Computed values

DD-RSH-CAM gives carbon at the titanium position in macedonite (lead titanate) a distance from the C atom to its nearest neighbour, O (charge +2) of 1.23 Å, a displacement of the C atom from the lattice site (charge +2) of 1.06 Å, a distance from the C atom to its nearest neighbour, O (charge 0) of 1.23 Å, a displacement of the C atom from the lattice site (charge 0) of 1.06 Å, a distance from the C atom to its nearest neighbour, O (charge -2) of 1.14 Å and a displacement of the C atom from the lattice site (charge -2) of 0.35 Å.
DFT-r2SCAN predicts that carbon at the oxygen position in ZrO$_{2}$ (zirconia) (space group Pca2$_{1}$) (4a site, nearest neighbours 3 Zr + 1 O, d$_{avg}$ = 2.23 Å) has a distance from the C atom to its nearest neighbour, O (charge +3) of 1.38 Å and a displacement of the C atom from the lattice site (charge +3) of 1.58 Å.
DFT-r2SCAN gives carbon at the silicon position in low quartz (silica) a distance from the C atom to its nearest neighbour, O (charge +1) of 1.27 Å, a displacement of the C atom from the lattice site (charge +1) of 0.72 Å, a distance from the C atom to its nearest neighbour, O (charge -2) of 1.43 Å and a displacement of the C atom from the lattice site (charge -2) of 0.22 Å.
DD-RSH-CAM predicts that carbon at the lithium position in ferroelectric lithium niobate (remark: this charge state isn't settled) has a distance from the C atom to its nearest neighbour, O (charge +3) of 1.29 Å, a displacement of the C atom from the lattice site (charge +3) of 0.67 Å, a distance from the C atom to its nearest neighbour, O (charge +2) of 1.28 Å, a displacement of the C atom from the lattice site (charge +2) of 0.65 Å, a distance from the C atom to its nearest neighbour, O (charge +1) of 1.39 Å and a displacement of the C atom from the lattice site (charge +1) of 2.00 Å.
DFT-HSE06 gives carbon at the magnesium position in MgO (magnesium oxide) (space group Fm$\bar{3}$m) a distance from the C atom to its nearest neighbour, O (charge +2) of 1.29 Å, a displacement of the C atom from the lattice site (charge +2) of 0.97 Å, a distance from the C atom to its nearest neighbour, O (charge +1) of 1.40 Å, a displacement of the C atom from the lattice site (charge +1) of 0.73 Å, a distance from the C atom to its nearest neighbour, O (charge 0) of 1.22 Å and a displacement of the C atom from the lattice site (charge 0) of 0.48 Å.
DFT-r2SCAN predicts that carbon at an interstitial site in B-tantalum pentoxide has a distance from the C atom to its nearest neighbour, O (charge +4) of 1.27 Å, a distance from the C atom to its nearest neighbour, O (charge 0) of 1.26 Å and a distance from the C atom to its nearest neighbour, O (charge -2) of 1.48 Å.
DFT-r2SCAN predicts that carbon at the yttrium position in rhombohedral yttrium oxyfluoride has a distance from the C atom to its nearest neighbour, O (charge -3) of 1.27 Å and a displacement of the C atom from the lattice site (charge -3) of 1.94 Å.
DD-RSH-CAM gives carbon at the oxygen position in cuprite (cuprous oxide) (remark: this charge state isn't settled) a distance from the C atom to its nearest neighbour, O (charge +1) of 1.25 Å, a displacement of the C atom from the lattice site (charge +1) of 0.32 Å, a distance from the C atom to its nearest neighbour, Cu (charge 0) of 1.82 Å, a displacement of the C atom from the lattice site (charge 0) of 0.33 Å, a distance from the C atom to its nearest neighbour, Cu (charge -1) of 1.85 Å and a displacement of the C atom from the lattice site (charge -1) of 0.62 Å.
DD-RSH-CAM predicts that carbon at the oxygen position in HfO$_{2}$ (hafnium oxide) (space group P4$_{2}$/nmc) has a distance from the C atom to its nearest neighbour, O (charge +6) of 1.25 Å, a displacement of the C atom from the lattice site (charge +6) of 1.98 Å, a distance from the C atom to its nearest neighbour, Hf (charge -2) of 2.08 Å and a displacement of the C atom from the lattice site (charge -2) of 0.20 Å.
DFT-r2SCAN gives carbon at the germanium position in rutile germanium dioxide (remark: this charge state isn't settled) a distance from the C atom to its nearest neighbour, O (charge +4) of 1.31 Å, a displacement of the C atom from the lattice site (charge +4) of 0.97 Å, a distance from the C atom to its nearest neighbour, O (charge +3) of 1.37 Å, a displacement of the C atom from the lattice site (charge +3) of 0.72 Å, a distance from the C atom to its nearest neighbour, O (charge +1) of 1.29 Å and a displacement of the C atom from the lattice site (charge +1) of 1.07 Å.
DFT-HSE06 gives carbon at the oxygen position in anatase titanium dioxide (remark: this charge state isn't settled) a distance from the C atom to its nearest neighbour, O (charge +6) of 1.26 Å, a displacement of the C atom from the lattice site (charge +6) of 2.31 Å, a distance from the C atom to its nearest neighbour, Ti (charge -2) of 1.88 Å and a displacement of the C atom from the lattice site (charge -2) of 0.07 Å.